Simulation summary

gas-phase bond fission of VO2Br yielding VO2 + Br by ωB97M-V//ωB97X-D3(BJ) (remark: not checked against measurements; unsure, as CCSD(T) disagrees) → dissociation energy at 0 K 3.39 eV
gaseous Hf(OEt), name: ethoxohafnium by CCSD(T)//ωB97X-D3(BJ) (remark: not checked against measurements) → ionisation energy (vertical) 6.22 eV
ScF3(100) slab at its fivefold-coordinated site, reaction ScCl2* + F* + HCl(g) → ScCl3* + HF(g) at a top Sc atom (originally bonded to 5 F), surface area of 1.62 nm² per cell by r²SCAN+rVV10 (remark: not checked against measurements; a state may be metastable) → ligand uptake energy (negative = exothermic) 0.30 eV
amorphous 3:1:1 indium-gallium-zinc oxide, In atom (with a share of the trapped electrons; neighbours O at 2.08, 2.14, 2.23 and 2.28 Å; nearest metal In at 2.76 Å; 2.11 Å from the defect) at an O vacancy holding one H (charge -1; as H on metal; the missing O was bonded to 2 In and 1 Zn; nearest metals In at 1.6 Å, In at 2.1 Å, In at 2.2 Å, Zn at 2.6 Å and Zn at 3.1 Å) by r²SCAN (remark: a learned potential made the glass; it may ionize in a larger cell; metals trap two of the electrons, and in HSE06 such forms are almost never as stable as charge +1) → s-electron gain inside the atomic sphere vs. the same atom with no defect 0.12
TiSi (Pnma), free-standing 0.45 nm diameter [010] nanowire, 4 atoms per repeat, as Ti2Si2 by r²SCAN (remark: a lower magnetic state may have been missed; magnetic here, unlike the bulk, perhaps spuriously) → density of states at the Fermi level 0.567 states/(eV atom)
the gas-phase reaction GeCl2(OH2) → GeCl2 + H2O by PBE0-D3(BJ) → interatomic distance from germanium to the oxygen atom of the leaving ligand in the reactant 2.232 Å, total Mayer-Wiberg bond order to the leaving ligand 0.33, relaxed force constant of the breaking bond 44 N/m, net Bader charge on the leaving group in the reactant 0.06 e, electronic dissociation energy to frozen fragments 67 kJ mol⁻¹
CH2N/IrAl(110) with mixed Al/Ir termination by rev-vdW-DF2 → adsorbate net charge from Bader charge analysis -0.89 e, change in work function due to adsorption of one adsorbate per 1.02 nm² -0.40 eV, largest harmonic frequency of the adsorbed species 3072 cm^-1
Si, S-vacancy complex (S_Si–Vac_Si), charge -1, spin 1/2, about Cs symmetry, nucleus: Si with 4 Si at 2.36 to 2.38 Å, 6.24 Å from the atom with the most spin, mean of 2 alike by PBEsol on HSE06 geometries (remark: not a gapped ground state in this method; sensitive to the k-mesh) → local spin population from Voronoi analysis 0.009 electrons
scission of SiF2I* into SiF2* and I* on Si-terminated MnP-type RhSi(011) (cell axes ordered b < a < c) by RPBE//rev-vdW-DF2 (remark: not checked against measurements) → Δ_rE for separately adsorbed species -0.30 eV
Gd,Ta-codoped polar orthorhombic Hf0.5Zr0.5O2 (Pca2₁) with 3.12% Gd and 3.12% Ta on the cation sites, zero stress, one Hf15Zr15GdTaO64 SQS supercell, coherent switching, oxygen moving across the cation planes, Pbcm pathway by r²SCAN+rVV10 (remark: this method missed its lab check; real films switch at far lower fields) → E_c (intrinsic, max. path slope, forward) 15.8 MV/cm, intrinsic coercive field for backward switching, from the steepest slope of the energy path 16.1 MV/cm
dissociative electron capture by Ge(SiH3) to form Ge + SiH3⁻ in the gas phase by B2GP-PLYP-D3(BJ)//ωB97X-D3(BJ) (remark: not checked against measurements; an atom's spin-orbit lowering may be too small) → thermochemical threshold E_th(0 K) 1.10 eV
non-crystalline Al2O3 with 7.2 surface OH groups per square nanometer, reaction C3H9OSi* + H* → C3H10OSi at a full inhibitor layer of (dimethylamino)trimethylsilane (bound by SiMe3(NMe2) + H* → SiC3H9* + C2H7N; 2.7 per nm²), A = 1.11 nm² per cell by transition-state theory on optB88-vdW//r²SCAN+rVV10 (remark: r2SCAN+rVV10 missed its lab check on layers' densities and losses; one patch of a glass that a learned potential made; the slab has a lower form) → Arrhenius parameter E_a for the forward rate constant at 250 °C 0.42 eV, decadic logarithm of the rate constant for the forward step in s⁻¹ at 250 °C 8.8, log10(k_−1/s⁻¹) for the reverse step at 250 °C 12.9, E_a for desorption of the gaseous product (Arrhenius, 250 °C) 1.32 eV, log10(k_des/s⁻¹) of the gaseous product at 250 °C 6.4
the reaction OH* → H* + O* on Ru(0001) precovered with 5.9 I per nm², 1.02 nm² cell by RPBE//rev-vdW-DF2 → reaction barrier measured from the adsorbed reactant 1.37 eV, reverse reaction barrier with respect to separately adsorbed products 1.41 eV, transition-state energy relative to that on the clean surface, both referenced to the gas phase 0.76 eV
gas-phase reaction Ru(dmpd)2 → Ru(CH3C(CH2)CHC(CH2)CH2) + CH3C(CH2)CH2C(CH2)CH3, dmpd: 2,4-dimethylpentadienyl by rev-vdW-DF2//PBE0-D3(BJ) (remark: not checked against measurements) → ΔH_298K of reaction 402.6 kJ mol⁻¹
gas-phase reaction e + SbH2(NH2) → SbH(NH2) + H⁺ + 2e by B2GP-PLYP-D3(BJ)//ωB97X-D3(BJ) (remark: not checked against measurements) → thermochemical threshold E_th(0 K) 16.18 eV
orthorhombic ordered Hf0.5Zr0.5O2 (Cmmm, #65), Sc dopant on a Hf site (Sc_Hf) by r²SCAN → d_min(Sc–O), q = 0 2.06 Å, Sc dopant offset from the lattice site at q = 0 0.11 Å
monoclinic HfO2 (P21/c), N migration by the vacancy mechanism, path: the lowest for long-range travel along one line, on O's site, paired with a vacancy of O, charge -1 by r²SCAN (remark: not checked against measurements) → migration barrier 3.25 eV
amorphous 3:1:2 indium-gallium-zinc oxide, O atom (bonded to 1 In and 2 Ga; 2.07 Å from the defect) at interstitial H (charge +1; as a hydroxyl; nearest metals In at 2.6 Å, In at 2.7 Å, Ga at 2.9 Å, In at 3.0 Å and Ga at 3.1 Å) by LAK on r²SCAN geometries (remark: such values missed their lab check; a learned potential made the glass) → ¹⁷O C_Q 4.08 MHz
hydrogenated amorphous silicon carbide (SiC:H) with 42% H (modelled as Si40C44H60), reaction Si-CH3 + HCl → Si-Cl + CH4 of one molecule with one Si-CH3 bond, mean over 3 typical bonds by r²SCAN on r²SCAN+rVV10 geometries (remark: barely checked against measurements; the glass is a bond-switching model; probably about 0.2 eV too low, to judge by coupled cluster on molecules; at some sites a higher saddle may lie on the way) → relative TS energy ΔE_TS (w.r.t. the gas-phase reactant and guest-free glass) 1.68 eV, activation energy E_a from the lowest-energy pre-reaction state at the bond 1.24 eV
Cl-covered Ag(100) at a coverage of 18.1 Cl atoms/nm², starting from the clean surface, surface area of 1.33 nm² per cell by RPBE//r²SCAN+rVV10 (remark: a rebuilt layer, which a real surface needn't reach; r2SCAN+rVV10 missed its lab check on level shifts) → work function 6.12 eV, work function change relative to the unmodified surface 2.07 eV
CN-covered Si-terminated PtSi(011) (cell axes b < a < c), in-plane cell area 1.58 nm² by r²SCAN+rVV10//rev-vdW-DF2 (remark: not checked against measurements; the surface itself rearranges; at best metastable in rev-vdW-DF2; a forced packing, past saturation; may be far too high, as forms that rebuild the surface were set aside) → adsorbate formation energy, averaged over all adsorbates at 11.4/nm², with respect to CH4(g), NH3(g) and H2(g) 3.59 eV
low-density a-InGaZnO4 (ρ = 5.24 g/cm³), O atom (bonded to 1 In and 2 Zn; 3.86 Å from the defect) at an O vacancy holding one H (charge +1; as H on metal; the missing O was bonded to 1 In, 1 Ga and 1 Zn; nearest metals In at 2.1 Å, Zn at 2.4 Å, Ga at 3.3 Å, In at 3.5 Å and Zn at 3.7 Å) by HSE06 on r²SCAN geometries (remark: such values missed their lab check; a learned potential made the glass; includes a lasting rearrangement of the glass) → ¹⁷O C_Q 2.74 MHz
surface reaction Al(C2H5)(acac)(ads) → Al(C2H5)(ads) + acac(ads) on Al/Co-terminated CoAl(110), acac: acetylacetonate by harmonic transition-state theory on r²SCAN+rVV10//rev-vdW-DF2 (remark: the same calculation in rev-vdW-DF2 missed its lab check on barriers; the program warned about an electronic state; the saddle has no imaginary mode on a rigid slab; DFT didn't follow the whole path; the slab's lower magnetic state isn't used) → log10 of the forward rate constant in s⁻¹ at 200 °C 4.6, log10 of the forward rate constant in s⁻¹ at 300 °C 6.2, log10 of the forward rate constant in s⁻¹ at 400 °C 7.3
parallel bilayer of InSe in AbbA AbbA stacking, sites labeled bottom to top, uppercase for anions and lowercase for cations by DFT-LDA (remark: not checked against measurements) → total energy relative to the AbbA BccB-stacked bilayer 81.41 meV per unit cell, vertical separation between the closest atomic planes of neighboring layers 3.708 Å
alpha-GeTe (R3m, #160), Mo dopant on a Ge site (Mo_Ge) by r²SCAN+rVV10 (remark: the spin is unsure) → N_unpaired (q = +1) 3, local magnetic moment on the Mo atom in charge state +1, within its PAW sphere 2.49 μ_B
boron-doped wurtzite GaN (4.17% of cation sites), ε = -2% (biaxial), (0001) film, Ga46B2N48 SQS supercell, collective wurtzite-to-wurtzite inversion via the layered-hexagonal geometry by r²SCAN+rVV10 → switched charge density along c divided by two (P_s) 144.9 μC cm⁻², mean displacement of the anion sublattice relative to the cation sublattice 1.332 Å, path-averaged dynamical charge of the anion -2.91 e
gas-phase reaction PEt2 → PEt + Et by a collision-limit estimate on ωB97M-V//PBE0-D3(BJ) (remark: not checked against measurements) → log10 of the upper limit to the high-pressure-limit rate constant (s⁻¹) at 200 °C -11.1, log10 of the upper limit to the high-pressure-limit rate constant (s⁻¹) at 300 °C -5.6, log10 of the upper limit to the high-pressure-limit rate constant (s⁻¹) at 400 °C -1.8
C adsorbed on Si-terminated CoSi2(111), C areal density 2.0 nm⁻², minimum-energy site by rev-vdW-DF2 → maximum host-atom displacement 0.53 Å, host-lattice distortion energy E_dist 1.30 eV
chlorine at the Σ5 (310)[001] symmetric tilt grain boundary in fcc copper, Γ = 1/0.81 atoms/nm² by GGA-PBEsol (remark: only its sign in r2SCAN was checked against measurements) → Δ(2γ_int) per solute atom in the Rice-Wang model, solute at its most stable site on either fracture surface (negative = embrittling) -2.90 eV
gaseous tetraethylgermane (GeEt4), C atom (bonded to 2 H, C and Ge; one of 4 alike), isolated gas-phase molecule by r²SCAN ΔSCF on r²SCAN+rVV10 geometries → binding energy E_b of the carbon 1s level with respect to the vacuum level on a scale anchored to one measured peak 289.63 eV, C 1s XPS peak shift in binding energy, referenced to C with 4 bonded H neighbours in CH4 vapour -1.21 eV, ΔBE_initial(C 1s) vs. C bonded to 4 H in CH4(g) 0.19 eV, final-state contribution to the C 1s core-level shift relative to C bonded to 4 H in gas-phase CH4 -1.40 eV
gaseous CaCl2, name: calcium dichloride by binary-encounter-Bethe (BEB) theory on Hartree-Fock orbitals with an ωB97M-V threshold (remark: not checked against measurements) → peak value of the total electron ionisation cross-section Q_ion 10.2 Å², electron energy at which the ionization cross section peaks 60 eV
amorphous indium zinc oxide with an atomic In:Zn ratio of 1:3, In atom (with a share of the trapped electrons; neighbours O at 2.13, 2.15, 2.27 and 2.35 Å; nearest metal Zn at 2.70 Å; 6.16 Å from the defect) at interstitial H (charge -1; as a hydroxyl; nearest metals Zn at 2.4 Å, In at 2.5 Å, Zn at 2.6 Å, In at 2.6 Å and Zn at 2.8 Å) by r²SCAN (remark: not checked against measurements; a learned potential made the glass; metals trap two of the electrons, and in HSE06 such forms are almost never as stable as charge +1; includes a lasting rearrangement of the glass; without the cell's charged background, about 0.2 eV higher per unit of positive charge; with the core hole its sign may differ) → initial-state chemical shift of the In 1s binding energy from its mean in the defect-free film 0.12 eV, initial-state ΔBE(In 1s) vs. the same atom without the defect 0.06 eV